Simulation summary

The Ga_Al-Zn_Al associate in alpha-Al2O3 (charge +1, spin 1, about C1 symmetry, nucleus: O with 3 Al at 1.88 to 1.98 Å and 1 Zn at 2.04 Å, 2.63 Å from the atom with the most spin) was studied in HSE06 (remark: HSE06, which gave the structure, may spread the hole too far), where its smallest-magnitude principal value of the ¹⁷O hyperfine tensor equals 4.87 MHz, its principal component of A(¹⁷O) with the second-largest magnitude equals 5.21 MHz, its ¹⁷O HFC principal value Aii (greatest in magnitude) equals -50.9 MHz and its core-polarization contribution to the ¹⁷O isotropic hyperfine coupling constant equals 15.6 MHz.